Simulation summary

| Compound | Space group | Method | Remark | Result |
|---|---|---|---|---|
| HfZrNiS4 | #8 | r2SCAN | doubtful: the gap is so narrow that the bands may be inverted | hole mass (harmonic mean over directions) 0.438 m_e |
| Al5P2SbAs2 | #5 | rMGGAC | - | hole mass (harmonic mean over directions) 0.431 m_e |
| Na3Nb2BiO9 | P-3m1 | LAK | doubtful | hole mass (harmonic mean over directions) 1.556 m_e |
| Rb4TeSe | #123 | PBEsol | doubtful | hole mass (harmonic mean over directions) 2.395 m_e |
| TaBiV2O10 | #38 | PBEsol | doubtful | hole mass (harmonic mean over directions) 1.899 m_e |
| SnB2TiO6 | #148 | r2SCAN | - | hole mass (harmonic mean over directions) 1.095 m_e |
| Ga4AlP2Bi2Sb | #8 | HSE12s | - | hole mass (harmonic mean over directions) 0.070 m_e; energy of mixing from Ga4AlP2Sb3 and Ga4AlP2Bi3 in the Cm structure 3.175 meV/atom |
| Mg2Si2PAs3 | #5 | HSE06 | - | hole mass (harmonic mean over directions) 0.284 m_e |
| CsRbPb2Cl6 | Pmn21 | rMS-RPBEl | doubtful: it relaxed to a cell whose proportions differ from the given one's by over 8% | hole mass (harmonic mean over directions) 3.702 m_e |
| Ba2Ca4Se5S | C2 | PBEsol+D3(BJ) | - | hole mass (harmonic mean over directions) 0.425 m_e |
| ZnHg4S4Te | #82 | mBEEF | doubtful: the gap is so narrow that the bands may be inverted | hole mass (harmonic mean over directions) 0.073 m_e |
| aluminium niobate | #13 | MS0 | doubtful | hole mass (harmonic mean over directions) 1.526 m_e |
| Ga3B2P5 | #44 | r2SCAN | - | hole mass (harmonic mean over directions) 0.246 m_e |
| Sn4Si3Ge3 | #8 | HSE06 | - | hole mass (harmonic mean over directions) 0.086 m_e; energy of mixing from Sn2Si3 and Sn2Ge3 in the C2/m structure 8.130 meV/atom |
| YCd2AsO6 | R3 | MGGAC | - | hole mass (harmonic mean over directions) 2.814 m_e |
| Rb2NaTiOF5 | I4mm | r2SCAN | doubtful | hole mass (harmonic mean over directions) 4.005 m_e |
| K2Bi2O2SSe | #99 | r2SCAN+D3(BJ) | - | hole mass (harmonic mean over directions) 1.062 m_e |
| MgZn4Te4S | I-4 | r2SCAN | - | hole mass (harmonic mean over directions) 0.330 m_e |
| BaScF5 | P4/mmm | HLE16 | doubtful | hole mass (harmonic mean over directions) 3.316 m_e |
| CsPbAlCl6 | #149 | r2SCAN | doubtful | hole mass (harmonic mean over directions) 6.439 m_e |
| Ag2InAlTe2Se2 | #1 | PBEsol | - | hole mass (harmonic mean over directions) 0.162 m_e |
| KTaN2 | I-42d | MN12-L | - | hole mass (harmonic mean over directions) 1.018 m_e |
| Mg4CdSSe4 | Imm2 | r2SCAN+D3(BJ) | - | hole mass (harmonic mean over directions) 0.551 m_e |
| Lu2S2Te | Immm | AK13 | - | hole mass (harmonic mean over directions) 0.436 m_e |
| NaCdSb | P63/mmc | r2SCAN | - | hole mass (harmonic mean over directions) 0.093 m_e |
| Mg3O2Se | Immm | PBEsol | doubtful | hole mass (harmonic mean over directions) 0.436 m_e |
| LiTiPdAl | F-43m | PBEsol | - | hole mass (harmonic mean over directions) 1.189 m_e; shear modulus (Hill average) 77.05 GPa; Young's modulus (Hill average) 192.0 GPa; elastic constant C11 184.2 GPa; elastic constant C12 96.73 GPa |
| GaScGe2O7 | #5 | LDA | doubtful | hole mass (harmonic mean over directions) 1.457 m_e |
| B4PAsSb2 | #121 | PBEsol | - | hole mass (harmonic mean over directions) 0.236 m_e; shear modulus (Hill average) 107.7 GPa; Young's modulus (Hill average) 251.3 GPa; elastic constant C11 235.3 GPa; elastic constant C12 69.58 GPa |
| InGa5P6 | #25 | PBEsol | - | hole mass (harmonic mean over directions) 0.230 m_e; shear modulus (Hill average) 48.41 GPa; Young's modulus (Hill average) 121.2 GPa; Poisson's ratio (Hill average) 0.251; Vickers hardness (empirical estimate) 7.310 GPa |
| ZnInAsTe | R3m | TASK | - | hole mass (harmonic mean over directions) 0.424 m_e |
| Pb4MgS5 | R-3m | LDA | doubtful: the gap is so narrow that the bands may be inverted | hole mass (harmonic mean over directions) 0.162 m_e |